Computed values

Calculations on an H atom (neighbours Zn at 1.60 Å (which has 3 O), Zn at 1.86 Å (4 O); nearest O at 2.62 and 2.88 Å) at an O vacancy holding one H (charge -1; as H on metal; the missing O was bonded to 1 Ga and 3 Zn; nearest metals Zn at 1.8 Å, Zn at 1.9 Å, Zn at 2.0 Å, Ga at 3.0 Å and In at 3.3 Å) in amorphous InGaZnO4 with HSE06 on r²SCAN geometries (remark: such values missed their lab check, which had only other elements; a learned potential made the glass; it may ionize in a larger cell; metals trap two of the electrons, and in HSE06 such forms are almost never as stable as charge +1) yield a C_Q(²H) of 0.051 MHz and an asymmetry parameter η of the electric field gradient tensor of 0.46.